Compound	Symmetry	Method	Calculated band gap [eV]
Ra₂ZnTeO₆	P6₃mc	DD-r2SCANH with spin-orbit coupling	4.69